| formula | symmetry | system | functional | remark | electron work function [eV] | experimental value |
|---|---|---|---|---|---|---|
| AgRhTe4(100) slab | P2/m, no. 10 | 20.5 Å film | optB86b-vdW | - | 5.13 | - |
| I4MoOTl | C2, no. 5 | two-dimensional (2D) nanosheet, 1 layer | DFT (LDA) | not the ground state | 5.40 | - |
| Au2GaSn2 | Cmc21 | (010) surface, 13.0 Å film | DFT-PBEsol | - | 4.20 | - |
| Sc2BiSbO8 | Cmmm | (100) surface, 10.0 Å film | HISS | doubtful: the run may have ended in a false, metastable or unconverged electronic or spin state | 8.24 | - |
| Cu2InPd3(010) slab | Cmmm, no. 65 | 12.3 Å film | DFT-PBEsol | - | 4.64 | - |
| FeSi2Zr2(100) slab | P4/mbm, no. 127 | 9.2 Å film | DFT-HSE06 | - | 3.62 | - |
| HfZr2NbN4 | R-3m | (11-20) surface, 6.4 Å film | DFT-HSE06 | - | 2.96 | - |
| AlAu2Zr(110) slab | Fm-3m, no. 225 | 9.3 Å film | WC | - | 4.57 | - |
| Fe7Mn(100) slab | I4/mmm, no. 139 | 5.9 Å film | DFT-r2SCAN | doubtful | 4.68 | - |
| Al5NiPd4(110) slab | P4/mmm, no. 123 | 8.5 Å film | DFT-r2SCAN | - | 4.85 | - |
| ClHLu | - | neutral Cl vacancy defect in a sheet, 24-atom cell | DFT-r2SCAN | doubtful | 3.81 | - |
| AgPt4(100) slab | C2/m, no. 12 | 12.2 Å film | DFT-PBEsol | - | 5.58 | - |
| Ni2Si (dinickel silicide) | Pmmn, no. 59 | (010)-oriented surface, 7.5 Å film | MGGAC | - | 5.11 | Ni2Si (Pnma): work function = 4.9 eV |
| Au5Cu6Ni(010) slab | Cmmm, no. 65 | 17.5 Å film | DFT-r2SCAN | - | 4.89 | - |
| CuGaY4Zn2(11-20) slab | R-3m, no. 166 | 7.4 Å film | DFT-HSE06 | - | 3.64 | - |
| CoV5(010) slab | Cmmm, no. 65 | 18.3 Å film | DFT-HSE06 | - | 5.00 | - |